Simulation summary

According to r2SCAN+rVV10, the silver gold fluoride AgAu2F12 (P-1, #2) has a shear modulus of 9.8 GPa, a Young's modulus of 26.0 GPa, a Poisson ratio of 0.32, a density of 5.97 g/cm³, a hydrostatic bulk modulus of 24.2 GPa and a universal anisotropy index of 1.0. At the r2SCAN+U level, the calcium titanium oxide Ca4Ti4O11 (P1, #1) shows a shear modulus of 81.8 GPa, a Young's modulus of 209 GPa, a Poisson ratio of 0.28, a density of 3.87 g/cm³, a hydrostatic bulk modulus of 154 GPa and a universal anisotropy index of 0.19.